{"compound": "BaOsRuO6", "space_group": "No. 149", "method": "MACE-MPA-0 (machine-learned potential)", "remark": "without LO-TO splitting", "highest phonon wavenumber at q = 0 (without LO–TO splitting) [1/cm]": 594}
{"compound": "Ga2AlAs3", "space_group": "No. 119", "system": "-1% biaxial strain in the (001) plane", "method": "PBEsol+D3(BJ)", "strain energy [meV atom⁻¹]": 1.658, "average of the two in-plane principal stresses (tension taken as positive) [GPa]": -1.175}
{"compound": "BaSrMgTeO6", "space_group": "Cm", "method": "r2SCAN meta-GGA", "remark": "doubtful", "static εr": 17.1}
{"compound": "B3NP2", "space_group": "No. 44", "method": "DFT (PBEsol)", "lowest optical phonon frequency at Γ (imaginary shown as negative) [1/cm]": 286.6}
{"compound": "Mg3ZnS4", "space_group": "No. 121", "method": "r2SCAN meta-GGA", "ΔHf [eV atom⁻¹]": -1.49}
{"compound": "BaCdCu", "space_group": "No. 187", "method": "BLYP", "ΔHf [eV atom⁻¹]": -0.27}
{"compound": "PdAlO2", "space_group": "No. 166", "method": "SevenNet-0 (machine-learned potential)", "V/N [Å³ per atom]": 10.8}
{"compound": "NbRu2Ge", "space_group": "No. 225", "system": "on the lattice of HfRu2Ge", "method": "optB88-vdW", "density of states within about 0.2 eV of the Fermi energy [states/eV per atom]": 1.567, "Fermi velocity averaged over the Fermi surface [10⁵ m/s]": 1.733}
{"compound": "LaIrGe3", "space_group": "No. 107", "method": "DFT-LDA", "ΔHf [eV atom⁻¹]": -0.77}
{"compound": "Sc4HfTiIn6", "space_group": "No. 139", "method": "HSE06 hybrid DFT", "remark": "doubtful", "V/N [Å³ per atom]": 21.7}
{"compound": "CaMg3O4", "space_group": "Cmmm", "method": "PET-OMAD-S (machine-learned potential)", "remark": "without LO-TO splitting", "highest phonon wavenumber at q = 0 (without LO–TO splitting) [1/cm]": 564}
{"compound": "ZrNbV4", "space_group": "F-43m", "system": "-0.5% uniaxial strain along [111]", "method": "r2SCAN meta-GGA", "lattice constant a [angstrom]": 7.226, "density [g/cm^3]": 6.829, "average nearest-neighbor distance [angstrom]": 2.690, "smallest first-neighbour distance of vanadium [angstrom]": 2.542, "longest V bond length in the first coordination shell [angstrom]": 2.566, "average lateral strain [%]": 0.257}